compound & symmetry & system & functional & remark & surface energy [J/m2] \\
\hline
ScAlGe & #63 & (010) surface plane, 19.6 Å thin film & DFT-PBEsol & - & 1.40 \\
NiCuAl2 & Fm-3m & (110) surface, 6.2 Å film & r2SCAN+rVV10 & - & 1.68 \\
HfIn2 & Cmmm & (010) surface, 20.2 Å film & DFT-PBEsol & - & 1.28 \\
Sr2NiGe2 & C2/m & (010) surface, 6.4 Å film & r2SCAN+SOC & doubtful: it includes the strain energy of another functional's geometry & 0.94 \\
VMnFeCo & #216 & (110) surface plane, 8.0 Å thin film & DFT-PBEsol & doubtful & 2.92 \\
Sc5RuAl4 & #123 & (110) surface plane, 7.0 Å thin film & DFT (r2SCAN) & - & 1.59 \\
rutile VO2 & P42/mnm & (110) surface, 12.8 Å film & DFT (LDA) & doubtful: it includes the strain energy of another functional's geometry & 0.73 \\
Au3In2Bi2 & C2/m & (001) surface, 17.2 Å film & r2SCAN+D3(BJ)+SOC & doubtful: it includes the strain energy of another functional's geometry & 0.43 \\
Sr2OTe & #63 & (110) surface plane, 12.2 Å thin film & MS-B86bl & doubtful: it includes the strain energy of another functional's geometry & 0.57 \\
InGaAl3Sb5 & #44 & (010) surface plane, 4.4 Å thin film & PET-OMat-S (machine-learned potential) & - & 0.40 \\
La2AuZnSi2 & #187 & (11-20) surface plane, 8.5 Å thin film & DFT-PBEsol & - & 1.34 \\
K2LiInAs2 & #64 & (110) surface plane, 14.8 Å thin film & DFT-PBEsol & - & 0.51 \\
VPd & #123 & (110) surface plane, 3.8 Å thin film & hybrid DFT (HSE06) & doubtful: it includes the strain energy of another functional's geometry & 2.20 \\
beta-NaFeO2-type lithium thioindate & - & (100) surface plane, 13.8 Å thin film & r2SCAN+D3(BJ)-ATM & - & 0.67 \\
Ru4FeIr4 & #139 & (101) surface plane, 3.4 Å thin film & DFT-PBEsol & - & 3.42 \\
YSc2S3 & P-3m1 & (11-20) surface, 3.7 Å film & hybrid DFT (HSE06) & doubtful: it includes the strain energy of another functional's geometry & 1.05 \\
YSc2ZrSb2 & #107 & (100) surface plane, 4.2 Å thin film & r2SCAN+SOC & doubtful: it includes the strain energy of another functional's geometry & 1.25 \\
La5PSe4 & #139 & (110) surface plane, 9.0 Å thin film & optB88-vdW & doubtful: it includes the strain energy of another functional's geometry & 0.70 \\
Y4BiTe3 & #139 & (100) surface plane, 15.3 Å thin film & HSE12s & doubtful: it includes the strain energy of another functional's geometry & 0.39 \\
Au2SnBi & P-6m2 & (11-20) surface, 4.5 Å film & DFT (r2SCAN) & - & 0.48 \\
MnFeNi2 & #47 & (110) surface plane, 6.0 Å thin film & MEAM (force field) & not the ground state & 1.74 \\
HgTlCl & #129 & (100) surface plane, 8.7 Å thin film & HSE12 & doubtful: it includes the strain energy of another functional's geometry & 0.11 \\
CaRuP & #129 & (100) surface plane, 12.1 Å thin film & PET-OMAD-S (machine-learned potential) & - & 1.25 \\
Mg6InBi5 & #2 & (010) surface plane, 19.6 Å thin film & vdW-DF-cx & doubtful: it includes the strain energy of another functional's geometry & 0.58 \\